Cu2Ni9Cr in P4/mmm, No. 123, neutral antisite nickel on the chromium sublattice, 48-atom supercell, referenced to the pure elements by DFT (PBEsol) (remark: doubtful) → formation energy 0.14 eV
V6Ge2P in P31m, No. 157, neutral vacant vanadium site (14-fold site), 27-atom supercell, referenced to the pure elements by DFT (PBEsol) → formation energy 1.52 eV
Mg4BaGeSi2 in P4/mmm, No. 123, neutral antisite magnesium on the silicon sublattice, 32-atom supercell, referenced to the pure elements by DFT-LDA → formation energy 1.59 eV
ordered AlAs0.4Sb0.6 in Cm, No. 8, neutral vacant aluminum site (site 2 of 5), 70-atom supercell, referenced to the pure elements by hybrid DFT (HSE06) (remark: doubtful: it includes the strain energy of another functional's geometry) → formation energy 4.34 eV
Ti2Ge in P4/nmm, neutral H interstitial, 24-atom cell, Ti-rich by PET-OMat-S (machine-learned potential) → formation energy -0.65 eV
Sr2Pd3InSn4 in P-4m2, neutral Pd vacancy (8-fold site), 30-atom cell, from the pure elements by SevenNet-l3i5 (machine-learned potential) → formation energy 1.03 eV
GaPtCa in P-6m2, No. 187, neutral vacant calcium site, 36-atom supercell, referenced to the pure elements by r2SCAN-L (remark: doubtful: it includes the strain energy of another functional's geometry) → formation energy 2.97 eV
AlV3Nb2 in R-3m, No. 166, neutral antisite aluminum on the niobium sublattice, 24-atom supercell, referenced to the pure elements by DFT-LDA (remark: doubtful: it includes the strain energy of another functional's geometry) → formation energy 0.43 eV
CoNi2CuAl4 in R-3m, neutral Al-on-Ni antisite, 32-atom cell, from the pure elements by DFT (PBEsol) → formation energy 2.02 eV
Sn2MnZr3Hf3 in P31m, No. 157, neutral tin self-interstitial, 27-atom supercell, referenced to the pure elements by hybrid DFT (HSE06) (remark: doubtful: it includes the strain energy of another functional's geometry) → formation energy 2.36 eV
TiZr4HfSi4 in P4/m, No. 83, neutral vacant zirconium site, 30-atom supercell, referenced to the pure elements by PET-OMAD-S (machine-learned potential) → formation energy 4.18 eV
Zn2Cd2SSe3 in P3m1, No. 156, neutral hydrogen interstitial, 32-atom supercell, referenced to the pure elements by AM05 (remark: doubtful: it includes the strain energy of another functional's geometry) → formation energy 2.03 eV
Ga8TeSe5S2 in Pm, No. 6, neutral vacant gallium site (site 5 of 8), 32-atom supercell, referenced to the pure elements by optB88-vdW (remark: doubtful: it includes the strain energy of another functional's geometry) → formation energy 2.39 eV
Al9CaSr4 in R-3m, No. 166, neutral calcium self-interstitial, 28-atom supercell, referenced to the pure elements by MACE-MPA-0 (machine-learned potential) → formation energy 0.40 eV
RuV5Si2 in P-4m2, No. 115, neutral vacant ruthenium site, 32-atom supercell, referenced to the pure elements by PET-OMat-S (machine-learned potential) → formation energy 3.24 eV
SnCdPb2Se4 in P2/m, No. 10, neutral antisite selenium on the cadmium sublattice, 32-atom supercell, referenced to the pure elements by DFT-LDA (remark: doubtful) → formation energy 1.76 eV
Zr2CoZn in P4/mmm, neutral Zn-on-Co antisite, 32-atom cell, from the pure elements by DFT (PBEsol) → formation energy 0.13 eV
BaLaNO in Pmc21, neutral F interstitial, 32-atom cell, from the pure elements by hybrid DFT (HSE06) (remark: doubtful: it includes the strain energy of another functional's geometry) → formation energy -3.86 eV
Zn3SSeTe in Pm, No. 6, neutral vacant selenium site (site 1 of 2), 24-atom supercell, referenced to the pure elements by DFT (r2SCAN) → formation energy 3.70 eV
TiCu4ZnAl2 in P4/mmm, neutral Al-on-Zn antisite, 32-atom cell, from the pure elements by hybrid DFT (HSE06) (remark: doubtful: it includes the strain energy of another functional's geometry) → formation energy -0.25 eV
ZnHg5SeTe5 in P1, No. 1, neutral zinc self-interstitial, 36-atom supercell, referenced to the pure elements by hybrid DFT (HSE06) (remark: doubtful: it includes the strain energy of another functional's geometry) → formation energy 1.63 eV
Y3Te2S2 in P-1, No. 2, neutral vacant yttrium site (next to 4 S and 2 Te), 35-atom supercell, referenced to the pure elements by DFT-LDA (remark: doubtful: it includes the strain energy of another functional's geometry) → formation energy 3.08 eV
InZn2Y2 in P4/mbm, No. 127, neutral antisite indium on the yttrium sublattice, 30-atom supercell, referenced to the pure elements by DFT-LDA (remark: doubtful: it includes the strain energy of another functional's geometry) → formation energy 1.22 eV
CoWTi2 in P4/mmm, No. 123, neutral vacant cobalt site, 32-atom supercell, referenced to the pure elements by DFT (r2SCAN) → formation energy 2.30 eV